First-principles data

Task: estimate the r2SCAN result for Sc6RuZn5 (Cmmm).
Answer: interband ε2 (3 eV) 12 and interband ε2 (5 eV) 8.4

Q: What does r2SCAN give for V8Mo4Cr (C2/m)?
A: The interband ε2 (3 eV) is 23 and the interband ε2 (5 eV) is 13.

Q: What does r2SCAN give for Ba2Ag3In5 (P-4m2)?
A: The interband ε2 (0.5 eV) is 50, the interband ε2 (0.75 eV) is 35, the interband ε2 (1 eV) is 31, the interband ε2 (1.25 eV) is 28, the interband ε2 (1.5 eV) is 31 and the interband ε2 (2 eV) is 17.

Task: estimate the r2SCAN result for Pd3Au2In4 (C2/m).
Answer: interband ε2 (0.5 eV) 89, interband ε2 (0.75 eV) 66, interband ε2 (1 eV) 39, interband ε2 (1.25 eV) 27, interband ε2 (1.5 eV) 22 and interband ε2 (2 eV) 15